compound & symmetry & case & functional & remark & net spin moment [μB/atom] & expt. \\
\hline
Eu3Sn2Se2Te3 & C2/m & - & MS-PBEl & - & 2.10 & - \\
Hf2Ir2CoNiAl2 & P-4m2 & uniaxial strain ∥ [100]: -1% & DFT (PBEsol) & - & 0.13 & - \\
FeAu9Cu2 & P4/mmm & - & SOGGA & - & 0.26 & - \\
Rh2O3(II)-type Fe2O3 & Pbcn & +1% uniaxial strain along [100], other dimensions held & DFT (r2SCAN) & - & 2.00 & unstrained Fe2O3 (γ, spinel, Fd-3m): saturation moment per atom 0.46 μB \\
CoAuAgSn2 & P3m1 & collinear AFM, moments changing sign from one (10-11) plane to the next & DFT (r2SCAN) & - & 0.00 & - \\
Ir3Co4 & Immm & under 6 GPa & DFT (r2SCAN) & - & 1.39 & - \\
BaLaFeTaO6 & I-4 & - & DFT-LDA & - & 0.40 & - \\
V3CoN2 & P63/mmc & - & DFT (r2SCAN) & doubtful & 0.36 & - \\
NbMn4Co & F-43m & - & DFT (PBEsol) & - & 0.04 & - \\
Co2IrNi3Ga2 & P-4m2 & - & DFT (r2SCAN) & - & 0.58 & - \\
Na2VS2F & C2/m & - & DFT-LDA & - & 0.00 & - \\
NpAlGa & P63/mmc & - & DFT (PBEsol) & - & 1.18 & - \\
tau-MnAl & P4/mmm & - & WC & - & 1.19 & - \\
Ag2FeGeSe4 & Pmn21 & - & hybrid DFT (HSE06) & not the ground state & 0.50 & - \\
IrCoZn2 & P4/mmm & - & DFT (r2SCAN) & - & 0.35 & - \\
DyNiSb & P42/mmc & - & DFT (PBEsol) & - & 1.61 & - \\
Cr2Co8In5Ga & I4/mmm & - & mBEEF & - & 0.70 & - \\
RuNi2Pt2Pd & P4/mmm & +2% equibiaxial strain in (001), other strain components zero & SCAN+rVV10 & doubtful & 0.31 & - \\
CeMnNiGe2 & I-4m2 & - & DFT (PBEsol) & - & 0.74 & - \\
KAgRuCl6 & P312 & - & DFT (r2SCAN) & - & 0.22 & - \\
Au4MnTe4 & I-42m & - & r²SCAN+rVV10 & - & 0.45 & - \\
Cr5NiSe8 & P2/m & - & DFT (PBEsol) & doubtful & 0.99 & - \\
Mn3IrRhSe8 & Cm & under 1 GPa & OFR2 & not the ground state & 0.85 & - \\
FeSb2O6 & P-31c & - & DFT (r2SCAN) & - & 0.47 & - \\
CsNaMnCl4Br2 & I-4m2 & - & TASK & - & 0.33 & - \\
CoAg7 & Fm-3m & cell parameters taken from CoPd7 & HSE12 & - & 0.25 & - \\
Li2MnCl4 & I-42m & ↑↑↓ spin order & revM06 & - & 0.24 & - \\
U2PtC2 & I4/mmm & - & DFT-LDA & - & 0.42 & - \\
cubic Laves phase YCo2 & Fd-3m & +1.6% biaxial strain in the (111) plane & DFT (PBEsol) & - & 0.58 & unstrained YCo2 (amorphous): saturation moment per atom 1.07 μB (approximate, moment per Co atom) \\
ZnNi3 & I4/mmm & - & TM & - & 0.32 & - \\
L12 Fe3Pt & Pm-3m & uniaxial strain ∥ [110]: +4.5%, transverse dimensions constant & v2-sregTM & - & 2.24 & unstrained Fe3Pt (Cu3Au (L1_2) type, ordered, Pm-3m): saturation moment per atom 2.2 μB (extrapolated to 0 K, magnetization) \\
wolframite NiWO4 & - & (010) in-plane biaxial strain of -1% & LAK & - & 0.33 & - \\